crystal & system & theory & remark & result \\
\hline
MoO2I adsorbed on the Mo(110) surface & - & rev-vdW-DF2 & a bond is so stretched that an adsorbate may be little more than its pieces; some starts fell apart, so it may be short-lived & change in zero-point vibrational energy (ZPVE) upon adsorption 0.02 eV; net atoms-in-molecules (AIM) charge of the adsorbate -2.11 e; adsorption-induced work function change at a coverage of one adsorbate per 1.12 nm² -0.48 eV; largest harmonic frequency of the adsorbed species 459 1/cm \\
amorphous In-Ga-Zn oxide (In:Ga:Zn = 4:1:1) & O atom (bonded to 3 In and 1 Zn; 2.81 Å from the defect) at interstitial H (charge +1; as a hydroxyl; nearest metals Zn at 2.3 Å, In at 2.6 Å, Ga at 2.7 Å, In at 2.7 Å and In at 2.9 Å) & HSE06 on r2SCAN geometries & such values missed their lab check; a learned potential made the glass; includes a lasting rearrangement of the glass & nuclear quadrupole coupling constant C_Q of ¹⁷O 3.13 MHz \\
GaN(10-10), with one F on each top Ga and one H on each top N & etch step *GaF + *N + HF(g) + H2O(g) → *GaF-F + *N-H + H2O(g) (HF splitting its H-F bond over GaF and N, with H2O as the proton's relay), 0.99 nm² cell & ωB97M-V//r2SCAN+rVV10 & not checked against measurements & intrinsic activation energy (relative to the adsorbed reactant) 2.41 eV; transition-state energy relative to the separated reactants 1.20 eV; reverse activation energy from the adsorbed products 0.26 eV \\
N-site Al in TiN(111)/o-phase Hf0.5Zr0.5O2/TiN(111) & in the electrode's outer plane at interface 1, at a site bonded to 6 Ti, 6.3×10¹³ per cm² & LAK & one site in one model; the defect moves or rebonds away from this site; includes another atom's leaving its site; includes a wider rearrangement of the stack; far spins add noise; not checked against measurements & formation energy at the electrode's Fermi level (against fcc Al and N2 molecules) 6.06 eV \\